We ran r²SCAN on Cu5Si [R32] and found that its bulk resistivity × MFP, c direction is 10.58 10⁻¹⁶ Ω m².
When Ag2Zr2Zn [I4/mmm] is calculated with GGA-PBEsol, the bulk resistivity × MFP, c direction is 13.21 10⁻¹⁶ Ω m².
We ran r²SCAN on Ge2MoTaV2 [P4mm] and found that its bulk resistivity × MFP, c direction is 14.85 10⁻¹⁶ Ω m².
When ZnRuAs [P4/nmm] is calculated with r²SCAN, the bulk resistivity × MFP, c direction is 19.09 10⁻¹⁶ Ω m².
When AuGaMg2Sr [I4mm] is calculated with r²SCAN, the bulk resistivity × MFP, c direction is 12.53 10⁻¹⁶ Ω m².
We ran r²SCAN on NiPtSi [P3m1] and found that its bulk resistivity × MFP, c direction is 11.57 10⁻¹⁶ Ω m².
When AsNb3P2 [P-6m2] is calculated with r²SCAN, the bulk resistivity × MFP, c direction is 34.17 10⁻¹⁶ Ω m².
When AuInSn [P4/nmm] is calculated with r²SCAN, the bulk resistivity × MFP, c direction is 13.81 10⁻¹⁶ Ω m².